Calculated properties

| Formula | Symmetry | System | Theory | Result |
|---|---|---|---|---|
| CrMnAl | I4mm | Nb substituting for Cr, 1 in 9 | MGGAC | average DOS within approximately ±0.4 eV of the Fermi level 0.597 states/eV per atom |
| NbCo5Al4 | P4/mmm | Ni substituting for Co (site 2 of 3), 1 in 20 | DFT (PBEsol) | average DOS within approximately ±0.4 eV of the Fermi level 0.493 states/eV per atom |
| Ta₂NbWC₂ | No. 156 | neutral Wᵢ, 24-atom cell | r2SCAN+rVV10 | average DOS within approximately ±0.4 eV of the Fermi level 0.395 states/eV per atom |
| Ti₆RuCu₅ | No. 8 | neutral Ru_Cu (site 3 of 3), 36-atom cell | HSE06 hybrid DFT | average DOS within approximately ±0.4 eV of the Fermi level 0.545 states/eV per atom |
| Sc₃Hf₅N₈ | No. 166 | neutral Sc_Hf (site 2 of 3), 32-atom cell | optB88-vdW | average DOS within approximately ±0.4 eV of the Fermi level 0.244 states/eV per atom |
| FeGa | No. 166 | - | DFT (PBEsol) | average DOS within approximately ±0.4 eV of the Fermi level 0.748 states/eV per atom; spin polarization around the Fermi energy -30.56 %; maximum spin magnetic moment on a single atom 2.068 μB |
| HfPdIn | No. 157 | Pb_In, 1 in 9 | DFT (PBEsol) | average DOS within approximately ±0.4 eV of the Fermi level 0.490 states/eV per atom |
| HfNbMnCo | F-43m | neutral Mn-on-Co antisite, 32-atom cell | DFT (PBEsol) | average DOS within approximately ±0.4 eV of the Fermi level 0.693 states/eV per atom; spin polarization around the Fermi energy 23.46 %; total spin magnetic moment of the cell 6.461 μB; maximum spin magnetic moment on a single atom 1.114 μB |